rev-vdW-DF2 gives a neutral Nb vacancy in VNbCSn (space group P-6m2) (32-atom cell) an electronic DOS in a window of about ±0.4 eV centered on the Fermi energy of 0.688 states/eV per atom.

DFT-r2SCAN predicts that P2Pd5Sr2 (space group P4/mmm, tetragonal) has an electronic DOS in a window of about ±0.4 eV centered on the Fermi energy of 0.350 states/eV per atom.